Simulation summary

1. surface reaction cyclo[C(CH(CH2)(CH3))CHCC(CH3)(O)CHCH](a) → cyclo[C(CH(CH2)2)CHCC(CH3)(O)CHCH](a) + H(a) on the Ru(10-15) facet: optB88-vdW//rev-vdW-DF2 (remark: not checked against measurements) ΔE of reaction with adsorbates at infinite separation 0.10 eV
2. bare Mo(110), reaction Hf(NMe2)4 → C8H23HfN4* + H* (by C-H scission; Hf(NMe2)4 = tetrakis(dimethylamido)hafnium) at a full inhibitor layer of bis(dimethylamino)dimethylsilane (bound by SiMe2(NMe2)2 → SiC6H17N2* + ½ H2; 2.0 per nm²), less one molecule per cell,, 1.54 nm² cell: rev-vdW-DF2//r²SCAN+rVV10 (remark: not checked against measurements; the inhibitors move aside, over an unknown barrier) reaction energy with the products still adsorbed, referenced to the separated reactants -1.60 eV